| Compound | Symmetry | Theory | Result |
|---|---|---|---|
| Cu3GaBr2Cl4 | P31m, No. 157 | r²SCAN with spin-orbit coupling | valence-band-edge spin splitting calculated with r²SCAN 2 meV; r2SCAN Rashba coefficient αR at the valence band maximum 0.03 eV Å; conduction-band-edge spin splitting calculated with r²SCAN 1 meV; αR (CBM, r2SCAN) 0.06 eV Å; uniaxial spin fraction at the CB edge (r2SCAN) 50 % |
| TlYSe2 | R3m, No. 160 | r²SCAN with spin-orbit coupling | valence-band-edge spin splitting calculated with r²SCAN 0.000 meV; r2SCAN Rashba coefficient αR at the valence band maximum 0.04 eV Å; conduction-band-edge spin splitting calculated with r²SCAN 9 meV; αR (CBM, r2SCAN) 0.30 eV Å; uniaxial spin fraction at the CB edge (r2SCAN) 73 % |
| LuCuSe2 | Pnma | r²SCAN with spin-orbit coupling | valence-band-edge spin splitting calculated with r²SCAN 0.000 meV; r2SCAN Rashba coefficient αR at the valence band maximum 0.00 eV Å; conduction-band-edge spin splitting calculated with r²SCAN 0.000 meV; αR (CBM, r2SCAN) 0.00 eV Å; valley splitting Δv of the valence band edge at the r²SCAN level 0.000 meV |
| NaInTe2 | R-3m, No. 166 | r²SCAN with spin-orbit coupling | valence-band-edge spin splitting calculated with r²SCAN 0.000 meV; r2SCAN Rashba coefficient αR at the valence band maximum 0.00 eV Å; conduction-band-edge spin splitting calculated with r²SCAN 0.000 meV; αR (CBM, r2SCAN) 0.00 eV Å; valley splitting Δv of the valence band edge at the r²SCAN level 0.000 meV |
| NaCaBi | Pnma, No. 62 | r²SCAN with spin-orbit coupling | valence-band-edge spin splitting calculated with r²SCAN 0.000 meV; r2SCAN Rashba coefficient αR at the valence band maximum 0.00 eV Å; conduction-band-edge spin splitting calculated with r²SCAN 0.000 meV; αR (CBM, r2SCAN) 0.00 eV Å; valley splitting Δv of the valence band edge at the r²SCAN level 0.000 meV |
| TlPb3Se3F | P3m1 | r²SCAN with spin-orbit coupling | valence-band-edge spin splitting calculated with r²SCAN 120 meV; r2SCAN Rashba coefficient αR at the valence band maximum 1.61 eV Å; fraction of the valence-band-edge spin texture along a single axis (r2SCAN) 50 %; conduction-band-edge spin splitting calculated with r²SCAN 178 meV; αR (CBM, r2SCAN) 2.36 eV Å |
| Tl3BiSe3 | R3m, No. 160 | r²SCAN with spin-orbit coupling | valence-band-edge spin splitting calculated with r²SCAN 78 meV; r2SCAN Rashba coefficient αR at the valence band maximum 0.55 eV Å; conduction-band-edge spin splitting calculated with r²SCAN 32 meV; αR (CBM, r2SCAN) 0.64 eV Å; uniaxial spin fraction at the CB edge (r2SCAN) 50 % |
| NaCuTe | P4/nmm, No. 129 | r²SCAN with spin-orbit coupling | valence-band-edge spin splitting calculated with r²SCAN 0.000 meV; r2SCAN Rashba coefficient αR at the valence band maximum 0.00 eV Å; conduction-band-edge spin splitting calculated with r²SCAN 0.000 meV; αR (CBM, r2SCAN) 0.00 eV Å; valley splitting Δv of the valence band edge at the r²SCAN level 0.000 meV |
| PbWO4 | P2/c, No. 13 | r²SCAN with spin-orbit coupling | valence-band-edge spin splitting calculated with r²SCAN 0.000 meV; r2SCAN Rashba coefficient αR at the valence band maximum 0.00 eV Å; conduction-band-edge spin splitting calculated with r²SCAN 0.000 meV; αR (CBM, r2SCAN) 0.00 eV Å; valley splitting Δv of the valence band edge at the r²SCAN level 0.000 meV |
| AgHg2Te2I | Imm2, No. 44 | r²SCAN with spin-orbit coupling | valence-band-edge spin splitting calculated with r²SCAN 10 meV; r2SCAN Rashba coefficient αR at the valence band maximum 0.91 eV Å; fraction of the valence-band-edge spin texture along a single axis (r2SCAN) 93 %; overall uniaxial spin fraction at the valence band maximum in r²SCAN 90 %; conduction-band-edge spin splitting calculated with r²SCAN 17 meV |
| Ga2AlN3 | Pmn21, No. 31 | r²SCAN with spin-orbit coupling | valence-band-edge spin splitting calculated with r²SCAN 0.000 meV; r2SCAN Rashba coefficient αR at the valence band maximum 0.06 eV Å; fraction of the valence-band-edge spin texture along a single axis (r2SCAN) 100 %; conduction-band-edge spin splitting calculated with r²SCAN 0.000 meV; αR (CBM, r2SCAN) 0.00 eV Å |
| Ca2GeI6 | R-3 | r²SCAN with spin-orbit coupling | valence-band-edge spin splitting calculated with r²SCAN 0.000 meV; r2SCAN Rashba coefficient αR at the valence band maximum 0.00 eV Å; conduction-band-edge spin splitting calculated with r²SCAN 0.000 meV; αR (CBM, r2SCAN) 0.00 eV Å; valley splitting Δv of the valence band edge at the r²SCAN level 0.000 meV |
| NaYOsH6 | F-43m | r²SCAN with spin-orbit coupling | valence-band-edge spin splitting calculated with r²SCAN 484 meV; conduction-band-edge spin splitting calculated with r²SCAN 13 meV; αR (CBM, r2SCAN) 0.25 eV Å; uniaxial spin fraction at the CB edge (r2SCAN) 50 %; r²SCAN-calculated overall uniaxial share of spin polarisation at the conduction band edge 33 % |
| SiH2 | Cmcm, No. 63 | r²SCAN with spin-orbit coupling | valence-band-edge spin splitting calculated with r²SCAN 0.000 meV; r2SCAN Rashba coefficient αR at the valence band maximum 0.00 eV Å; conduction-band-edge spin splitting calculated with r²SCAN 0.000 meV; αR (CBM, r2SCAN) 0.00 eV Å; valley splitting Δv of the valence band edge at the r²SCAN level 0.000 meV |
| RbPbBr3 | P4/mbm, No. 127 | r²SCAN with spin-orbit coupling | valence-band-edge spin splitting calculated with r²SCAN 0.000 meV; r2SCAN Rashba coefficient αR at the valence band maximum 0.00 eV Å; conduction-band-edge spin splitting calculated with r²SCAN 0.000 meV; αR (CBM, r2SCAN) 0.00 eV Å; valley splitting Δv of the valence band edge at the r²SCAN level 0.000 meV |
| LiZnI7 | P1, No. 1 | r²SCAN with spin-orbit coupling | valence-band-edge spin splitting calculated with r²SCAN 24 meV; r2SCAN Rashba coefficient αR at the valence band maximum 0.24 eV Å; fraction of the valence-band-edge spin texture along a single axis (r2SCAN) 99 %; overall uniaxial spin fraction at the valence band maximum in r²SCAN 98 %; conduction-band-edge spin splitting calculated with r²SCAN 24 meV |
| YAgS2 | P-3m1 | r²SCAN with spin-orbit coupling | valence-band-edge spin splitting calculated with r²SCAN 0.000 meV; r2SCAN Rashba coefficient αR at the valence band maximum 0.00 eV Å; conduction-band-edge spin splitting calculated with r²SCAN 0.000 meV; αR (CBM, r2SCAN) 0.00 eV Å; valley splitting Δv of the valence band edge at the r²SCAN level 0.000 meV |
| BePo | P63mc, No. 186 | r²SCAN with spin-orbit coupling | valence-band-edge spin splitting calculated with r²SCAN 0.000 meV; r2SCAN Rashba coefficient αR at the valence band maximum 0.00 eV Å; conduction-band-edge spin splitting calculated with r²SCAN 4 meV; valley splitting Δv of the valence band edge at the r²SCAN level 0.000 meV |
| Cu2HgI4 | P-4m2 | r²SCAN with spin-orbit coupling | valence-band-edge spin splitting calculated with r²SCAN 0.000 meV; r2SCAN Rashba coefficient αR at the valence band maximum 0.02 eV Å; conduction-band-edge spin splitting calculated with r²SCAN 12 meV; αR (CBM, r2SCAN) 0.39 eV Å; uniaxial spin fraction at the CB edge (r2SCAN) 50 % |
| Ba2SbTe2F3 | Aem2, No. 39 | r²SCAN with spin-orbit coupling | valence-band-edge spin splitting calculated with r²SCAN 3 meV; r2SCAN Rashba coefficient αR at the valence band maximum 0.13 eV Å; fraction of the valence-band-edge spin texture along a single axis (r2SCAN) 100 %; overall uniaxial spin fraction at the valence band maximum in r²SCAN 100 %; conduction-band-edge spin splitting calculated with r²SCAN 139 meV |
| AgBiS2 | Fd-3m, No. 227 | r²SCAN with spin-orbit coupling | valence-band-edge spin splitting calculated with r²SCAN 0.000 meV; r2SCAN Rashba coefficient αR at the valence band maximum 0.00 eV Å; conduction-band-edge spin splitting calculated with r²SCAN 0.000 meV; αR (CBM, r2SCAN) 0.00 eV Å; valley splitting Δv of the valence band edge at the r²SCAN level 0.000 meV |
| Ba2YPaO6 | R-3 | r²SCAN with spin-orbit coupling | valence-band-edge spin splitting calculated with r²SCAN 0.000 meV; r2SCAN Rashba coefficient αR at the valence band maximum 0.00 eV Å; conduction-band-edge spin splitting calculated with r²SCAN 0.000 meV; αR (CBM, r2SCAN) 0.00 eV Å; valley splitting Δv of the valence band edge at the r²SCAN level 0.000 meV |
| CsYTe2 | R-3m | r²SCAN with spin-orbit coupling | valence-band-edge spin splitting calculated with r²SCAN 0.000 meV; r2SCAN Rashba coefficient αR at the valence band maximum 0.00 eV Å; conduction-band-edge spin splitting calculated with r²SCAN 0.000 meV; αR (CBM, r2SCAN) 0.00 eV Å; valley splitting Δv of the valence band edge at the r²SCAN level 0.000 meV |
| Hf3Pd4Bi4 | I-42m, No. 121 | r²SCAN with spin-orbit coupling | valence-band-edge spin splitting calculated with r²SCAN 30 meV; r2SCAN Rashba coefficient αR at the valence band maximum 0.54 eV Å; fraction of the valence-band-edge spin texture along a single axis (r2SCAN) 94 %; conduction-band-edge spin splitting calculated with r²SCAN 11 meV; αR (CBM, r2SCAN) 0.54 eV Å |